| Crystal | Symmetry | System | Functional | Remark | Highest zone-center phonon [cm⁻¹] | measured |
|---|---|---|---|---|---|---|
| trigonal HfTe6Ti2 | P-31m | -1% (0001) biaxial strain | rVV10 | without LO-TO splitting | 236 | - |
| tetragonal As2In4PSb | P-4m2 | - | r2SCAN meta-GGA | without LO-TO splitting | 294 | - |
| trigonal Cd2HgO6Zn3 | P3m1 | - | MACE-MPA-0 (machine-learned potential) | without LO-TO splitting | 536 | - |
| rhombohedral MgSeTe3Zn3 | R3m | - | PET-MAD-S 1.6 (machine-learned potential) | without LO-TO splitting | 286 | - |
| triclinic AuLa3S6 | P-1 | - | r2SCAN meta-GGA | without LO-TO splitting | 340 | - |
| monoclinic AlC4Ta2Ti | P2/m | - | PET-MAD-S 1.6 (machine-learned potential) | without LO-TO splitting | 775 | - |
| tetragonal AgInMnZn | P4mm | -2.25% strain along [110], no Poisson relaxation | DFT (PBEsol) | doubtful: it relaxed to a cell whose proportions differ from the given one's by over 8%; without LO-TO splitting | 229 | - |
| rhombohedral Hf3S5Se | R3 | - | PET-OMat-S+D3(BJ) (machine-learned potential) | without LO-TO splitting | 323 | - |
| TiTaW2 | F-43m | - | HSE06 hybrid DFT | without LO-TO splitting | 264 | - |
| orthorhombic Ga2InPd3Rh3Zn3 | Cmm2 | - | DFT (PBEsol) | without LO-TO splitting | 238 | - |
| Cs2HfBr2I4 | C2/m | - | PET-OMat-S (machine-learned potential) | without LO-TO splitting | 192 | - |
| rhombohedral FGaS | R3m | external pressure of 2 GPa | HSE06+D3 | without LO-TO splitting | 645 | - |
| CsTaF6 | Fm-3m | - | HSE06 hybrid DFT | without LO-TO splitting | 701 | - |
| Fr2BaSrF6 | Fm-3m | +2% biaxial strain in the (111) plane, other dimensions held | HISS | without LO-TO splitting | 401 | - |
| B3AlP3As | Amm2 | at 3 GPa | HSE06 hybrid DFT | without LO-TO splitting | 739 | - |
| monoclinic AsN4PSr | Cc | - | DFT (PBEsol) | without LO-TO splitting | 1017 | - |
| monoclinic scandium tantalate | C2/m | - | HSE06 hybrid DFT | without LO-TO splitting | 887 | - |
| Sc2S2Te | Immm | - | r2SCAN meta-GGA | without LO-TO splitting | 330 | - |
| BeZnS2 | P3m1 | - | WC | without LO-TO splitting | 564 | - |
| PbCl2-type strontium fluoride | - | - | DFT-LDA | without LO-TO splitting | 389 | SrF2 (fluorite, Fm-3m): highest zone-centre phonon 383 cm⁻¹ (300 K) |
| Cu3Sn | P63/mmc | +1.5% shear strain between [1-100] and [11-20] | PET-OMAD-S (machine-learned potential) | without LO-TO splitting | 221 | - |
| MgSc2SnO6 | R3 | - | DFT (PBEsol) | without LO-TO splitting | 633 | - |
| Y2PdAg | P4/mmm | +2% biaxial strain in the (110) plane, other dimensions held | r2SCAN meta-GGA | without LO-TO splitting | 160 | - |
| BaLaAu2As2 | P-3m1 | - | DFT (PBEsol) | without LO-TO splitting | 175 | - |